compound	space group	measured	functional	result
monoclinic Tl$_{2}$In$_{2}$SeS$_{3}$	#15	-	r2SCAN+rVV10	density 6.04 g cm⁻³; formation energy with respect to competing phases 34 meV per atom; atomisation energy per atom 3.39 eV/atom
monoclinic InGaAl2O6	C2/c	-	r2SCAN	density 4.79 g cm⁻³; formation energy with respect to competing phases 105 meV per atom; atomisation energy per atom 5.47 eV/atom
tetragonal Zr$_{2}$Ni$_{2}$InSb	#115	-	LDA	density 8.20 g cm⁻³; formation energy with respect to competing phases 7 meV per atom; DOS(E$_{F}$) 0.02 per eV per atom
HfTa	Cmmm	-	r2SCAN	density 15.07 g cm⁻³; formation energy with respect to competing phases 189 meV per atom; atomisation energy per atom 6.98 eV/atom; DOS(E$_{F}$) 1.62 per eV per atom
RhPtGe2	Pmn21	-	revTPSS	density 11.93 g cm⁻³; DOS(E$_{F}$) 0.18 per eV per atom
tetragonal La$_{3}$Sb$_{2}$Se$_{3}$	#129	-	PBEsol	density 6.83 g cm⁻³; formation energy with respect to competing phases 6 meV per atom; DOS(E$_{F}$) 0.25 per eV per atom
Sc2Zr3Si3	P63/mcm	-	r2SCAN	density 4.87 g cm⁻³; formation energy with respect to competing phases 15 meV per atom; atomisation energy per atom 5.73 eV/atom; DOS(E$_{F}$) 0.39 per eV per atom
tetragonal HfIr$_{5}$Ga$_{2}$	#139	-	PBEsol	density 18.40 g cm⁻³; formation energy with respect to competing phases 12 meV per atom; DOS(E$_{F}$) 0.37 per eV per atom
triclinic InHf$_{9}$TaO$_{21}$	#2	-	r2SCAN	density 9.73 g cm⁻³; formation energy with respect to competing phases 39 meV per atom; atomisation energy per atom 7.54 eV/atom
rhombohedral La$_{3}$SbTe$_{3}$	#161	-	PBEsol	density 7.07 g cm⁻³; formation energy with respect to competing phases -35 meV per atom
orthorhombic NaMoO$_{3}$	#62	-	r2SCAN	density 4.90 g cm⁻³; formation energy with respect to competing phases 6 meV per atom; atomisation energy per atom 5.24 eV/atom; DOS(E$_{F}$) 0.23 per eV per atom
tetragonal TaNiB$_{2}$	#141	TaNiB2 (phase not stated): density = 10.1 g/cm³	r2SCAN	density 11.51 g cm⁻³; formation energy with respect to competing phases 39 meV per atom; atomisation energy per atom 6.88 eV/atom; DOS(E$_{F}$) 0.28 per eV per atom
orthorhombic Ca$_{4}$Lu$_{2}$O$_{7}$	#63	-	r2SCAN	density 5.85 g cm⁻³; formation energy with respect to competing phases 38 meV per atom; atomisation energy per atom 6.26 eV/atom
gadolinium aluminate perovskite	-	density = 7.44 g/cm³ (perovskite)	r2SCAN	density 7.44 g cm⁻³; formation energy with respect to competing phases -20 meV per atom; atomisation energy per atom 6.81 eV/atom
monoclinic Cd$_{31}$CmPTe$_{23}$S$_{8}$	#8	-	r2SCAN+rVV10	density 5.67 g cm⁻³; formation energy with respect to competing phases 40 meV per atom; atomisation energy per atom 2.63 eV/atom
trigonal GdHf$_{16}$V(CN$_{2}$)$_{9}$N$_{18}$	#156	-	r2SCAN	density 7.83 g cm⁻³; formation energy with respect to competing phases 22 meV per atom; atomisation energy per atom 6.82 eV/atom